In$_3$Mg$_5$K$_2$ (I4/mmm, no. 139)
functional: isotropic Eliashberg theory in r2SCAN
superconducting transition temperature from isotropic Eliashberg theory: 0.0 K

Ru$_2$NdB$_2$ (Fddd, no. 70), spin-orbit: if heavy
functional: isotropic Eliashberg theory in r2SCAN
superconducting transition temperature from isotropic Eliashberg theory: 1.0 K

HgY$_3$S (Pnma, no. 62)
functional: isotropic Eliashberg theory in r2SCAN
superconducting transition temperature from isotropic Eliashberg theory: 0.0 K

Er3AlC3 (Pmma)
functional: isotropic Eliashberg theory in r2SCAN
superconducting transition temperature from isotropic Eliashberg theory: 0.0 K

TiSc$_2$N$_3$ (I4/mmm, no. 139)
functional: isotropic Eliashberg theory in PBEsol
superconducting transition temperature from isotropic Eliashberg theory: 0.6 K

CuSr$_2$GeSi$_2$ (Pmm2, no. 25), spin-orbit: if heavy
functional: isotropic Eliashberg theory in r2SCAN
superconducting transition temperature from isotropic Eliashberg theory: 0.1 K

La$_2$SeCl$_2$ (R$\bar{3}$m, no. 166)
functional: isotropic Eliashberg theory in r2SCAN
superconducting transition temperature from isotropic Eliashberg theory: 0.7 K

Ag$_4$BaGe$_2$ (R$\bar{3}$m, no. 166), spin-orbit: if heavy
functional: isotropic Eliashberg theory in r2SCAN
superconducting transition temperature from isotropic Eliashberg theory: 1.7 K